Ca4Co8Ga11Ge (space group Imm2) was studied in AM05, where its density of states within about 0.4 eV of the Fermi level equals 0.666 states/eV per atom.
N substituting for B in Pd2B (space group Pnnm) (1 in 8) was studied in MVS, where its density of states within about 0.4 eV of the Fermi level equals 0.261 states/eV per atom.
In substituting for Zn (site 1 of 3) in Ca2PdZn4Si3 (space group P-4m2) (1 in 12) was studied in HSEsol, where its density of states within about 0.4 eV of the Fermi level equals 0.244 states/eV per atom.
A neutral missing calcium atom in Ca2Nb3O8 (space group C2/m) (supercell of 26 atoms) was studied in r2SCAN meta-GGA, where its density of states within about 0.4 eV of the Fermi level equals 0.065 states/eV per atom.
Within r2SCAN meta-GGA, Ti4Ta4W3 (space group C2/m) is found to have a density of states within about 0.4 eV of the Fermi level of 1.036 states/eV per atom.
L12 AlCu3 (space group Pm-3m) was studied in vdW-DF3-opt1, where its density of states within about 0.4 eV of the Fermi level equals 0.298 states/eV per atom.
An antimony-for-phosphorus substitution in SrRhPF (space group P4/nmm) (1-in-8 replacement) was studied in vdW-DF3-opt1, where its density of states within about 0.4 eV of the Fermi level equals 0.426 states/eV per atom.
Within HSE06 hybrid DFT, a sodium-for-manganese substitution in hexagonal Mn3Ga (1-in-18 replacement) (remark: not the ground state) is found to have a density of states within about 0.4 eV of the Fermi level of 0.390 states/eV per atom, a spin polarisation near the Fermi level of -36.84 %, a net spin moment of the cell of 73.23 μB and a largest spin moment on one atom of 4.439 μB.
PdCr2Te4 (space group I41/amd) was studied in r2SCAN meta-GGA, where its density of states within about 0.4 eV of the Fermi level equals 0.539 states/eV per atom, its spin polarisation near the Fermi level equals -4.14 % and its largest spin moment on one atom equals 3.232 μB.
Within TM, Hf16Zr4C15N (space group Cm) is found to have a density of states within about 0.4 eV of the Fermi level of 0.289 states/eV per atom.
Neutral molybdenum on the zirconium site in Zr2MoGe6 (space group C222) (supercell of 36 atoms) was studied in r2SCAN meta-GGA, where its density of states within about 0.4 eV of the Fermi level equals 0.329 states/eV per atom.
HfTi3Al2C2 (space group P3m1) was studied in MS1, where its density of states within about 0.4 eV of the Fermi level equals 0.360 states/eV per atom.